Simulation summary

| Formula | System | Method | Effective coordination number of N | Average bond length of N [angstrom] |
|---|---|---|---|---|
| rock salt-type AlN:Ca,Ge (16.7% Ca, 16.7% Ge, relative to all cations) | stress-free, Al32Ca8Ge8N48 SQS supercell, one configuration | r2SCAN+rVV10 | 4.9 | 2.044 |
| layered hexagonal (held flat) AlN with Ca on 16.7% of the cation sites and Ti on 16.7% of the cation sites | clamped to the wurtzite phase's (0001) plane at -3% biaxial strain, one quasi-random Al32Ca8Ti8N48 cell | r2SCAN+rVV10 | 3.1 | 1.851 |
| zinc blende GaN with Ca on 33.3% of the cation sites and Nb on 16.7% of the cation sites | stress-free, one quasi-random Ga24Ca16Nb8N48 cell | r2SCAN+rVV10 | 3.1 | 1.994 |
| layered hexagonal AlN co-doped with 4.17 cat% In and 4.17 cat% Gd, held flat | stress-free, Al44In2Gd2N48 SQS supercell, one configuration | r2SCAN+rVV10 | 4.4 | 1.960 |